First-principles data

monoclinic ZrO2 (P21/c), interstitial H next to interstitial O, charge -1; r2SCAN; Bader charge of one Zr atom 4.0 Å from the defect center 2.64 e; Bader charge of one O atom 4.3 Å from the defect center -1.36 e
HfZrO4 (Pc), Al on Hf's site next to Al on Zr's site, polar orthorhombic phase, Hf and Zr in alternate (001) planes, charge -2; r2SCAN; Bader charge of one Zr atom 2.8 Å from the defect center 2.66 e; Bader charge of one Hf atom 3.0 Å from the defect center 2.65 e; Bader charge of one O atom 3.2 Å from the defect center (lower value of the 2 types at that distance) -1.35 e; O QTAIM charge (single atom, 3.2 Å from the defect centre, higher-valued of 2 site types there) -1.27 e; Bader charge of one O atom 3.4 Å from the defect center -1.39 e; Bader charge of one O atom 3.7 Å from the defect center -1.42 e